Simulation summary

LaMg2Cu2 [No. 12] by r2SCAN => Mg quadrupolar coupling magnitude 6.85 MHz, maximum magnesium nuclear quadrupole resonance (NQR) frequency 2.05 MHz, zz component of the Cu electric-field-gradient tensor in its principal axis system 5.84 ×10²¹ V/m², electric field gradient asymmetry η at the copper nucleus 0.05, Cu quadrupolar coupling magnitude 31.1 MHz, maximum copper nuclear quadrupole resonance (NQR) frequency 15.5 MHz
Hf2ZrGeO8 [No. 121] by r2SCAN => Zr quadrupolar coupling magnitude 31.5 MHz, maximum zirconium nuclear quadrupole resonance (NQR) frequency 9.46 MHz, zz component of the Ge electric-field-gradient tensor in its principal axis system 4.71 ×10²¹ V/m², electric field gradient asymmetry η at the germanium nucleus 0.00, Ge quadrupolar coupling magnitude 22.3 MHz, maximum germanium nuclear quadrupole resonance (NQR) frequency 3.72 MHz